DFT results

Task: estimate the PET-OMAD-S+D3(BJ) (machine-learned potential) result for AlB5N6 (space group P-62m) (+1.5% biaxial strain in the (0001) plane).
Answer: energy relative to the unstrained cell 12.61 meV/atom and mean in-plane stress, positive in tension 14.14 GPa

Q: What does revPBE give for CdPbSe$_2$ (space group R3m, rhombohedral)?
A: The mean electron mass is 0.27 electron masses.

Task: estimate the PBEsol result for MgCdSSe (space group Pmm2, orthorhombic).
Answer: hole mass (harmonic mean over directions) 0.393 m_e

Q: What does PBE give for Ti$_2$SnPb$_3$O$_9$ (space group P4/mmm, tetragonal) (remark: doubtful)?
A: The hole mass (harmonic mean over directions) is 1.602 m_e.

Q: What does r²SCAN give for AlGa2N3 (space group P3m1)?
A: The elastic Debye temperature is 707.6 K.

Task: estimate the PBEsol result for NbTiBa$_2$O$_6$ (space group P4/mmm, tetragonal) (in the Sr$_2$TiNbO$_6$ lattice).
Answer: density of states within about 0.2 eV of the Fermi level 0.186 states/eV per atom

Q: What does PW91 give for Pb3Zr2TiO9 (space group Pm) (remark: doubtful: it includes the strain energy of another functional's geometry)?
A: The energy of formation is -2.46 eV per atom.

Q: What does PBEsol give for RuWP$_2$ (space group Pmn2$_1$, orthorhombic) (shear strain of +1.5% between the [100] and [001] directions)?
A: The mean distance to the nearest neighbour is 2.432 Å, the shortest distance from W to its first shell of neighbours is 2.440 Å and the longest distance from W to its first shell of neighbours is 2.476 Å.